- Rb$_2$CuCl$_3$F (No. 38): r2SCAN+U+rVV10 electric field gradient (EFG) V$_{zz}$ at rubidium nuclei 2.52 ×10²¹ V/m², EFG asymmetry (Rb) 0.05, magnitude of the Rb quadrupole coupling constant 8.13 MHz, Rb NQR frequency ν$_{NQR}$ (highest line) 4.07 MHz, electric field gradient (EFG) V$_{zz}$ at copper nuclei -7.53 ×10²¹ V/m², EFG asymmetry (Cu) 0.31
- AcScGeO$_5$ (No. 15): r²SCAN electric field gradient (EFG) V$_{zz}$ at germanium nuclei 2.80 ×10²¹ V/m², EFG asymmetry (Ge) 0.02, magnitude of the Ge quadrupole coupling constant 13.3 MHz, Ge NQR frequency ν$_{NQR}$ (highest line) 2.21 MHz
- ScPd$_8$Al$_2$ (No. 71): r²SCAN electric field gradient (EFG) V$_{zz}$ at scandium nuclei -0.88 ×10²¹ V/m², EFG asymmetry (Sc) 0.48, magnitude of the Sc quadrupole coupling constant 4.69 MHz, Sc NQR frequency ν$_{NQR}$ (highest line) 0.980 MHz, electric field gradient (EFG) V$_{zz}$ at aluminum nuclei 0.88 ×10²¹ V/m², EFG asymmetry (Al) 0.63
- RbLu$_2$CuSe$_3$S (No. 63): r²SCAN electric field gradient (EFG) V$_{zz}$ at sulfur nuclei 4.93 ×10²¹ V/m², EFG asymmetry (S) 0.36, magnitude of the S quadrupole coupling constant 8.28 MHz, S NQR frequency ν$_{NQR}$ (highest line) 4.23 MHz
- LaCu$_2$GaAl (No. 129): r²SCAN electric field gradient (EFG) V$_{zz}$ at lanthanum nuclei 5.54 ×10²¹ V/m², EFG asymmetry (La) 0.00, magnitude of the La quadrupole coupling constant 27.6 MHz, La NQR frequency ν$_{NQR}$ (highest line) 5.91 MHz, electric field gradient (EFG) V$_{zz}$ at gallium nuclei -4.91 ×10²¹ V/m², EFG asymmetry (Ga) 0.00
- γ-nitrogen (N): r2SCAN+rVV10 electric field gradient (EFG) V$_{zz}$ at nitrogen nuclei -11.5 ×10²¹ V/m², EFG asymmetry (N) 0.00, magnitude of the N quadrupole coupling constant 5.68 MHz, N NQR frequency ν$_{NQR}$ (highest line) 4.26 MHz
- D022 VPd$_3$ (No. 139): r²SCAN electric field gradient (EFG) V$_{zz}$ at vanadium nuclei -0.66 ×10²¹ V/m², EFG asymmetry (V) 0.88, magnitude of the V quadrupole coupling constant 0.836 MHz, V NQR frequency ν$_{NQR}$ (highest line) 0.164 MHz
- SrMgCuGe2 (I-4m2): r²SCAN electric field gradient (EFG) V$_{zz}$ at germanium nuclei -7.98 ×10²¹ V/m², EFG asymmetry (Ge) 0.74, magnitude of the Ge quadrupole coupling constant 37.8 MHz, Ge NQR frequency ν$_{NQR}$ (highest line) 6.01 MHz
- FeNiPdPt (No. 119): r²SCAN electric field gradient (EFG) V$_{zz}$ at palladium nuclei 3.30 ×10²¹ V/m², EFG asymmetry (Pd) 0.00, magnitude of the Pd quadrupole coupling constant 52.6 MHz, Pd NQR frequency ν$_{NQR}$ (highest line) 15.8 MHz
- Ni6ZnAl (P4/mmm): r²SCAN electric field gradient (EFG) V$_{zz}$ at zinc nuclei 0.35 ×10²¹ V/m², EFG asymmetry (Zn) 0.00, magnitude of the Zn quadrupole coupling constant 1.04 MHz, Zn NQR frequency ν$_{NQR}$ (highest line) 0.312 MHz, electric field gradient (EFG) V$_{zz}$ at aluminum nuclei -0.18 ×10²¹ V/m², EFG asymmetry (Al) 0.00
- Cu2TiSn (P4/mmm): r²SCAN electric field gradient (EFG) V$_{zz}$ at copper nuclei 1.62 ×10²¹ V/m², EFG asymmetry (Cu) 0.60, magnitude of the Cu quadrupole coupling constant 8.60 MHz, Cu NQR frequency ν$_{NQR}$ (highest line) 4.55 MHz, electric field gradient (EFG) V$_{zz}$ at titanium nuclei -1.25 ×10²¹ V/m², EFG asymmetry (Ti) 0.00
- In$_5$GaBr$_6$ (No. 12): r2SCAN+rVV10 electric field gradient (EFG) V$_{zz}$ at gallium nuclei 3.22 ×10²¹ V/m², EFG asymmetry (Ga) 0.17, magnitude of the Ga quadrupole coupling constant 13.3 MHz, Ga NQR frequency ν$_{NQR}$ (highest line) 6.69 MHz
- BiAlGeO$_5$ (No. 15): r²SCAN electric field gradient (EFG) V$_{zz}$ at bismuth nuclei -61.4 ×10²¹ V/m², EFG asymmetry (Bi) 0.47, magnitude of the Bi quadrupole coupling constant 627 MHz, Bi NQR frequency ν$_{NQR}$ (highest line) 103 MHz, electric field gradient (EFG) V$_{zz}$ at aluminum nuclei -3.67 ×10²¹ V/m², EFG asymmetry (Al) 0.37
- C$_{14}$H$_{13}$NO$_4$ (No. 7): r2SCAN+rVV10 electric field gradient (EFG) V$_{zz}$ at nitrogen nuclei -6.92 ×10²¹ V/m², EFG asymmetry (N) 0.15, magnitude of the N quadrupole coupling constant 3.42 MHz, N NQR frequency ν$_{NQR}$ (highest line) 2.69 MHz
- V$_2$CoRh$_6$ (No. 69): r²SCAN electric field gradient (EFG) V$_{zz}$ at vanadium nuclei 0.29 ×10²¹ V/m², EFG asymmetry (V) 0.87, magnitude of the V quadrupole coupling constant 0.366 MHz, V NQR frequency ν$_{NQR}$ (highest line) 0.072 MHz, electric field gradient (EFG) V$_{zz}$ at cobalt nuclei -2.99 ×10²¹ V/m², EFG asymmetry (Co) 0.68
- Zr$_3$Pd$_4$Cu$_2$ (No. 12): r²SCAN electric field gradient (EFG) V$_{zz}$ at copper nuclei 0.70 ×10²¹ V/m², EFG asymmetry (Cu) 0.30, magnitude of the Cu quadrupole coupling constant 3.71 MHz, Cu NQR frequency ν$_{NQR}$ (highest line) 1.88 MHz